Task: estimate the r2SCAN+rVV10 result for CsHS3 in P2_1.
Answer: shortest H–S bond length 1.40 Å, S–S nearest-neighbor distance 2.05 Å and shortest Cs–S bond length 3.52 Å

Task: estimate the r2SCAN+rVV10 result for Tl2PbTcCl8 in P-1.
Answer: shortest Tc–Cl bond length 2.33 Å, shortest Pb–Cl bond length 2.79 Å and shortest Tl–Cl bond length 2.91 Å

Q: What does r2SCAN give for HfNiP in P6_3/mmc?
A: The shortest Ni–P bond length is 2.14 Å, the shortest Hf–Ni bond length is 2.79 Å and the shortest Hf–P bond length is 2.79 Å.

Task: estimate the r2SCAN result for Cs2Cu2P6O18·8H2O in P-1.
Answer: shortest H–O bond length 0.97 Å, shortest P–O bond length 1.48 Å, shortest Cu–O bond length 1.95 Å and shortest Cs–O bond length 3.07 Å

Task: estimate the r2SCAN result for AlAu4La2Si3 in P-4m2.
Answer: shortest Au–Si bond length 2.49 Å, shortest Au–Al bond length 2.56 Å and shortest La–Si bond length 3.29 Å

Task: estimate the r2SCAN result for N2Sc3Sn2Ti in P3m1.
Answer: shortest Ti–N bond length 2.16 Å, shortest Sc–N bond length 2.21 Å, shortest Ti–Sn bond length 2.94 Å and shortest Sc–Sn bond length 3.07 Å

Q: What does r2SCAN give for LaGa2 in I41/amd?
A: The Ga–Ga nearest-neighbor distance is 2.49 Å and the shortest La–Ga bond length is 3.32 Å.

Task: estimate the r2SCAN+U result for Mo2O15P4 in P2_1/c.
Answer: shortest P–O bond length 1.48 Å and shortest Mo–O bond length 1.66 Å

Q: What does r2SCAN+rVV10 give for C12H12MnN10O2S2 in P21/c?
A: The shortest O–H bond length is 0.98 Å, the shortest C–H bond length is 1.08 Å, the shortest C–N bond length is 1.18 Å, the shortest C–S bond length is 1.62 Å and the shortest Mn–N bond length is 2.16 Å.

Task: estimate the r2SCAN result for Sc2VB6 in P6/mmm.
Answer: B–B nearest-neighbor distance 1.74 Å, shortest V–B bond length 2.43 Å and shortest Sc–B bond length 2.46 Å

Q: What does r2SCAN give for Ba2MnS6Ti in R-3m?
A: The shortest Mn–S bond length is 2.35 Å, the shortest Ti–S bond length is 2.41 Å and the shortest Ba–S bond length is 3.32 Å.

Task: estimate the r2SCAN result for Ag5Al2F12 in C2/m.
Answer: shortest Al–F bond length 1.75 Å and shortest Ag–F bond length 2.13 Å

Task: estimate the r2SCAN result for Ir4La2Sb3Sc in P-4m2.
Answer: shortest Ir–Sb bond length 2.60 Å, shortest Sc–Ir bond length 2.70 Å and shortest La–Sb bond length 3.32 Å

Task: estimate the r2SCAN result for Au6Hf2In in C2/m.
Answer: Au–Au nearest-neighbor distance 2.87 Å, shortest Au–In bond length 2.87 Å and shortest Hf–Au bond length 2.89 Å

Q: What does r2SCAN+rVV10 give for C9H17NO2 in P-1?
A: The shortest H–N bond length is 1.03 Å, the shortest C–H bond length is 1.09 Å and the shortest C–O bond length is 1.26 Å.

Q: What does r2SCAN give for Mn3N9Sr8 in P2_1/c?
A: The shortest Mn–N bond length is 1.68 Å and the shortest Sr–N bond length is 2.55 Å.

Q: What does r2SCAN give for MoTa6 in C2/m?
A: The shortest Ta–Mo bond length is 2.76 Å and the Ta–Ta nearest-neighbor distance is 2.81 Å.

Task: estimate the r2SCAN result for Cu2Si4TaTi in P4mm.
Answer: shortest Cu–Si bond length 2.39 Å, Si–Si nearest-neighbor distance 2.52 Å, shortest Ti–Si bond length 2.61 Å and shortest Ta–Si bond length 2.65 Å

Q: What does r2SCAN give for AgSc8 in I4/mmm?
A: The shortest Sc–Ag bond length is 3.03 Å and the Sc–Sc nearest-neighbor distance is 3.10 Å.

Task: estimate the r2SCAN+rVV10 result for As2Ba8P3 in Cmmm.
Answer: shortest Ba–P bond length 3.18 Å and shortest Ba–As bond length 3.26 Å

Q: What does r2SCAN give for CLa6Mg23 in Fm-3m?
A: The shortest La–C bond length is 2.68 Å and the Mg–Mg nearest-neighbor distance is 2.97 Å.

Task: estimate the r2SCAN result for Bi4MgPd15 in P4/mmm.
Answer: shortest Mg–Pd bond length 2.78 Å, Pd–Pd nearest-neighbor distance 2.78 Å and shortest Pd–Bi bond length 2.81 Å

Task: estimate the r2SCAN result for Ti2Pt2InBi in I-42d.
Answer: shortest Ti–Pt bond length 2.65 Å, shortest Pt–In bond length 2.69 Å and shortest Pt–Bi bond length 2.73 Å

Q: What does r2SCAN+rVV10 give for CeH2I4La in P-6m2?
A: The shortest Ce–H bond length is 2.42 Å, the shortest La–H bond length is 2.42 Å, the shortest Ce–I bond length is 3.24 Å and the shortest La–I bond length is 3.26 Å.